DFT results

* tetragonal MgTeO4 in I-4, tetragonal: PBEsol (remark: doubtful) frequency of the lowest Γ-point optical mode (negative values denote imaginary frequencies) 95.28 cm⁻¹
* HfPt7 in Fm-3m: MACE-MPA-0 (machine-learned potential) atomic volume 16.1 A^3/atom
* orthorhombic TiSi3C4 in Pmm2, orthorhombic: DD-r2SCANH theoretical Eg^dir 2.406 eV
* LuIn3C6N12 in R3: PBEsol εs 9.5
* monoclinic ordered PtS0.5Se1.5 in Cm, monoclinic: rVV10 N(E) within ~0.2 eV of EF 0.188 states/eV per atom
* orthorhombic LaGaO3 in Pnma, +1.5% biaxial strain in the (001) plane: PBEsol (remark: without LO-TO splitting) highest optical phonon frequency at Γ 658 cm⁻¹
* cubic VCoSi in F-43m, cubic, +1.6% (001) biaxial strain: PBEsol E_strain 7.397 meV atom⁻¹, average in-plane stress (tensile positive) 5.745 GPa
* RhNi2Mg3 in P4/mmm: MACE-MPA-0 (machine-learned potential) atomic volume 14.6 A^3/atom
* monoclinic ordered HgS0.25Se0.75 in Pm, monoclinic: r2SCAN+rVV10 formation energy per atom -0.21 eV per atom
* MgLaCuAu in R3m, on the lattice of MgLaPtAu: HSE06 N(E) within ~0.2 eV of EF 0.617 states/eV per atom, Fermi-surface average of vF 5.596 10⁵ m/s
* tetragonal Ge2ClF5 in I4mm, tetragonal: SCAN0 theoretical Eg 5.48 eV
* NaNiO2 in P21/c, +3% shear strain between [100] and [010]: PBEsol net spin moment 0.25 μB/atom
* monoclinic Cd2SnSe3S in Cm, monoclinic: r2SCAN atomic volume 29.2 A^3/atom
* Au7Cu in Fm-3m: HSE06 N(E) within ~0.2 eV of EF 0.264 states/eV per atom
* tetragonal Li2PbGeS4 in I-42m, tetragonal, -1.2% [001] uniaxial strain: PBEsol (remark: without LO-TO splitting) highest optical phonon frequency at Γ 389 cm⁻¹
* hexagonal MgAlB4 in P6/mmm, hexagonal: r2SCAN theoretical Eg 0.00 eV; vs experiment: MgAlB4 (phase not stated): band gap 0 eV (a metal, no gap)
* orthorhombic ordered Cs0.5Li0.5CuBr2 in I222, orthorhombic, -0.5% [100] uniaxial strain: HSE06 theoretical Eg^dir 4.294 eV
* monoclinic cesium ozonide (CsO3) in P2_1, monoclinic: PBEsol (remark: doubtful: it relaxed to a cell whose proportions differ from the given one's by over 8%) frequency of the lowest Γ-point optical mode (negative values denote imaginary frequencies) 44.04 cm⁻¹
* marcasite-type FeSe2 in Pnnm, +3% biaxial strain in the (010) plane, other dimensions held: PET-OMAD-S (machine-learned potential) E_strain 26.64 meV atom⁻¹, average in-plane stress (tensile positive) 8.352 GPa
* monoclinic Ti10PbSi in C2/m, monoclinic: PBEsol (remark: doubtful: it relaxed to a cell whose proportions differ from the given one's by over 8%) incompressibility 121 GPa
* tetragonal AlTlSb2 in I-42d, tetragonal: LDA theoretical Eg 0.00 eV
* orthorhombic AgSn2Te3 in Immm, orthorhombic, +3% strain along [010], no Poisson relaxation: LDA frequency of the lowest Γ-point optical mode (negative values denote imaginary frequencies) -33.70 cm⁻¹
* tetragonal ordered Ir2NiAl0.5In2.5 in I4/mmm, tetragonal: PBEsol N(E) within ~0.4 eV of EF 0.344 states/eV per atom, Hill shear modulus 56.13 GPa, Hill Young's modulus EH 152.5 GPa, elastic stiffness c11 265.6 GPa, elastic stiffness c12 118.4 GPa, elastic stiffness c13 166.7 GPa
* tetragonal CuAlSnSe4 in I-4, tetragonal: r2SCAN unit cell dimension a 5.609 Å, lattice parameter c 11.19 Å, calculated density 4.955 g/cm^3, average distance from each atom to its closest neighbor 2.434 Å